First-principles data

optB88-vdW//rev-vdW-DF2 predicts that the dissociation of adsorbed CH<sub>2</sub>CCHCCH into adsorbed CHCCHCCH and H on Mo(321) (remark: the same calculation in rev-vdW-DF2 missed its lab check) has an activation barrier from the adsorbed reactant of 0.49 eV and an energy of the transition state relative to the gas-phase reactant of -5.20 eV.
RPBE//rev-vdW-DF2 predicts that SiBr<sub>3</sub>* dissociation into SiBr<sub>2</sub>* and Br* on the Si-terminated C49-TiSi<sub>2</sub>(021) surface (a < c < b) (remark: the saddle is mainly another motion than the bond's breaking) has an activation barrier from the adsorbed reactant of 0.35 eV.
RPBE//rev-vdW-DF2 gives CH<sub>2</sub>C(C)CC(CH)CH* dissociation into CH<sub>2</sub>C(C)CCCH* and CH* on Ru(10-15) an activation barrier from the adsorbed reactant of 0.61 eV.
optB88-vdW//rev-vdW-DF2 predicts that the dissociation of Al(CH<sub>3</sub>CH(CH<sub>2</sub>)CH<sub>3</sub>)Cl* into AlCl* and CH<sub>3</sub>CH(CH<sub>2</sub>)CH<sub>3</sub>* on Al/Sc-terminated Al<sub>3</sub>Sc(111) (remark: the same calculation in rev-vdW-DF2 missed its lab check) has an activation barrier from the adsorbed reactant of 1.19 eV.
RPBE//rev-vdW-DF2 predicts that the dissociation of adsorbed SiH<sub>2</sub>CH<sub>3</sub> into adsorbed SiHCH<sub>3</sub> and H on Cu(111) has an activation barrier from the adsorbed reactant of 0.34 eV.
optB88-vdW//rev-vdW-DF2 predicts that the MoSi<sub>2</sub>(10-11) surface reaction SiClF<sub>2</sub>* → SiF<sub>2</sub>* + Cl* (hexagonal crystal structure, Si-terminated slab) (remark: the same calculation in rev-vdW-DF2 missed its lab check; the saddle has no imaginary mode on a rigid slab) has an activation barrier from the adsorbed reactant of 0.12 eV.
r²SCAN+rVV10//rev-vdW-DF2 predicts that the reaction Rh(chd)* → Rh(cyclo[CH2CHCHCHCHCH])* + H* on Rh(211) (chd: 1,3-cyclohexadiene) (remark: the same calculation in rev-vdW-DF2 missed its lab check; the slab's lower magnetic state isn't used) has an activation barrier from the adsorbed reactant of 0.30 eV.
rev-vdW-DF2 gives the reaction Al(acac)(CH3)* → Al(acac)* + CH3* on Al/Rh-terminated RhAl(110) (acac: acetylacetonate) (remark: this method missed its lab check) an activation barrier from the adsorbed reactant of 1.14 eV.